Calculated properties

homogeneous gas-phase silylation step Ta(CH3O)5 + Si2H6 → Ta(CH3O)4(SiH3) + SiH3OCH3; ωB97X-D3(BJ); interatomic distance R(Ta-Si) of the newly created bond in the first product: 2.63 Å; Mayer bond index for the Ta-Si bond formed in the first product: 0.97; charge on Ta in the first product from Hirshfeld population analysis: 0.72 e; d(Si–O) of the new bond in the second product: 1.65 Å; BO_Mayer(Si–O) of the new bond in product 2: 1.13; Hirshfeld atomic charge of Si in the second reaction product: 0.38 e